compound, space group, system, method, volume [Å³ per atom]
Pb2STe, R-3m, -, PBEsol, 29
NaBa₃BiO₆, "R-3c, no. 167", -1% [1-100] uniaxial strain, MACE-MPA-0 (machine-learned potential), 18
Ti₄TaW₃C₄, "Cm, no. 8", -, r2SCAN, 13
In₂PAs, "P-4m2, no. 115", -, GFN1-xTB (tight binding), 27